Computed values

Cr7(PO4)6 in P-1; r2SCAN+U; largest site-resolved magnetic moment: 3.13 Bohr magnetons; magnetisation μ_0M: 0.00 T; E(lowest non-FM order) − E(FM): -18 meV per magnetic atom
Sm2ReO5 in P4/n; r²SCAN; rigidity modulus: 68 GPa; Young modulus: 177 GPa
Na6OTe2 in Fm-3m, no. 225; r²SCAN; theoretical density: 3.05 g/cm³; decomposition energy ΔE_d (compound minus competing phases): 67 meV atom⁻¹; E_coh per atom: 2.67 eV/atom
W3Mo in Fm-3m, no. 225; r²SCAN; theoretical density: 16.97 g/cm³; decomposition energy ΔE_d (compound minus competing phases): 2 meV atom⁻¹; E_coh per atom: 7.39 eV/atom; DOS at the Fermi level: 0.45 per eV per atom
CsNaGa2H8 in R-3, no. 148; AMSET without the carriers' screening of phonons (r2SCAN's bands fitted to HSE06's, with spin-orbit coupling); μ_n at 600 K from AMSET: 4 cm2/V·s; AMSET-calculated power factor (PF) at 600 K, maximised over electron concentration: 4.0 μW/(cm K²); AMSET-predicted Seebeck coefficient α at 600 K for 10¹⁹ cm⁻³ electron doping: -439 μV/K; peak dimensionless figure of merit for electron carriers at 600 K with an assumed phonon thermal conductivity κ_ph: 0.20; μ_e (AMSET, 600 K, second-best axis): 4 cm2/V·s; electron POP scattering rate at 600 K (undoped crystal): 735.2 per ps
BaTeS3 (100) surface in Pnma, no. 62; r2SCAN+rVV10; E_surf: 0.38 J/m2
cubic antiperovskite Li3OCl, temperature: 300; Boltzmann equation in the hybrid HSE06; mean ratio of phonon linewidth to phonon frequency at 300 K from the Boltzmann equation with HSE06 force constants: 8.30 %
BaPt2SnBi in P21/m; the Boltzmann equation for a metal (r2SCAN, scaled by Ziman's formula, with PBEsol's spin-orbit correction); phonon contribution to the resistivity at 77 K from Ziman's formula with the r2SCAN functional and any spin-orbit coupling (SOC) correction: 15.08 micro-ohm cm
MnNi6Zn in Fm-3m, no. 225; phonons alone in PBEsol, with the spins held in order, at 300 K; ρ_ph(300 K): 8.57 micro-ohm cm; electron mean free path due to electron-phonon scattering at 300 K: 12.0 nm
La2SnO5 (210) surface in Pnma, no. 62; r²SCAN; E_surf: 0.77 J/m2
FeB-type TiSi in Pnma, no. 62; r²SCAN; r2SCAN square-wire resistivity ρ (w = 8 nm, T = 300 K, any SOC correction included): 55.3 micro-ohm cm; r2SCAN Drude scattering time τ of electrons at 300 K, including any SOC correction: 38.8 fs; phonon contribution to the electrical resistivity at 77 K (Ziman formula): 1.56 micro-ohm cm; r2SCAN plasma energy including any spin-orbit correction: 2.46 eV; relative increase in electron-phonon resistivity with temperature at 300 K in r²SCAN (spin-orbit correction included, if any): 0.421 % per K; ratio of worst-direction to best-direction resistivity in r2SCAN, after any SOC correction: 1.05
half-Heusler FeTiTe; r²SCAN; rigidity modulus: 83 GPa; Young modulus: 212 GPa